## a single Pt adatom on graphene
r2SCAN+rVV10 results
closest C separation at the energetically most favourable adsorption site: 2.07 angstrom
vertical adatom height in the most favourable adsorption site, referenced to the clean surface's outermost atom: 2.22 angstrom
Bader charge at the lowest-energy site: 0.02 e
abs(m_s) of the adatom from Hirshfeld partitioning, lowest-energy adsorption site: 0.00 Bohr magnetons